DFT results

We ran r²SCAN on r²SCAN+rVV10 geometries on a Pt atom (in C9H15Pt; bonded to 8 C) of the adsorbed product of the step Pt(MeCp)Me3 → C9H15Pt* + H* (Pt(MeCp)Me3 dissociates at a C-H bond of the ring's methyl) on bare Pt(111) (coverage 0.94 per nm²) (remark: the program warned about the relaxation's electronic state; the product may have lower forms) and found that its Pt Bader charge (ground state) is 0.47 e.

When Pt on Ru's site in amorphous Ru72B28 (mean over sites) is calculated with r2SCAN meta-GGA (remark: a learned potential made the glass), the QTAIM charge of Pt is -0.56 e, the atoms-in-molecules (AIM) volume of Pt is 15.9 Å^3, the local moment on the Pt atom is 0 μ_B and the nearest-neighbour distance from Pt is 2.18 Å.

We ran r2SCAN meta-GGA on vacancy-mediated Pt diffusion in nickel monosilicide (NiSi) (space group Pnma, no. 62) (initial Pt substitution on the Si sublattice with an Si vacancy, most stable pair places Pt on a Ni site, setting b < a < c) and found that its q<sub>Bader</sub>(Pt) at the transition state is -1.25 e, its Pt magnetic moment at the saddle point is 0 μ_B, its relaxation volume at the saddle point is 1.7 Å^3, its minimum Pt-Si distance at the transition state is 2.25 Å and its minimum Pt-Ni distance at the transition state is 2.51 Å.